Computed values

SiH3CH3 adsorbed on Si-terminated C54-TiSi2(111) precovered with 3.7 N(CH3)2 per nm², 1.36 nm² cell by rev-vdW-DF2 => net Bader charge of the adsorbate -0.01 e, change in work function due to adsorption 0.12 eV, highest adsorbate normal-mode frequency (harmonic approximation) 3020 1/cm
Cu(acac)2 adsorbed on Al-terminated θ-CuAl2(001) precovered with 1.6 CH3CH(CH2)CH3 per nm², 1.83 nm² cell, acac: acetylacetonate by rev-vdW-DF2 (remark: the surface itself rearranges; a bond is so stretched that an adsorbate may be little more than its pieces; the layer rearranges into a lower form than its reference; an adsorbed state may be short-lived; it may split as it lands) => net Bader charge of the adsorbate -3.64 e